[PBEsol] Pd2PtNi3Ge2Si [Pm]: average distance from Pt to its 11 nearest neighbors = 2.699 Å, average distance from Pd to its 11 nearest neighbors = 2.707 Å
[PBEsol] PdPt2Ni3Ge2Si [Pm]: average distance from Pt to its 11 nearest neighbors = 2.712 Å, average distance from Pd to its 11 nearest neighbors = 2.709 Å